First-principles data

Al substituting for Cu at the coincidence interface of Al-terminated θ-CuAl2(001) with Ta-terminated WC-type TaN(0001), one antisite atom per 1.08 nm², matched at 3:15 surface cells, rotated by 15°, TaN strained by 0.1% and -3.7%
functional: PBEsol
remark: the same calculation in r2SCAN missed its lab check; an idealized interface, with no sites tried inside the TaN; the fracture surfaces are metastable; may depend strongly on the coverage; the conductor would break within itself first
Rice-Wang change in the work of separation per antisite atom (negative if embrittling) (antisite atom on the CuAl2 fracture surface): -0.50 eV

W replacing Si at the coincidence heterointerface of the tetragonal polymorph of WSi2, (110) face, and the Ta-terminated (0001) face of WC-prototype TaN, interface supercell with 4:9 surface cells, twist 0.2°, TaN strain components 3.1% and 2.3%, 1 antisite atom per 0.71 nm²
functional: r2SCAN
remark: this method missed its lab check; an idealized interface, with no sites tried inside the TaN; the host has moments that may be an artifact; the conductor would break within itself first
Rice-Wang change in the work of separation per antisite atom (negative if embrittling) (antisite atom on the TaN fracture surface): 1.80 eV
change in the work of separation per area (antisite atom on the TaN fracture surface): 0.41 J/m²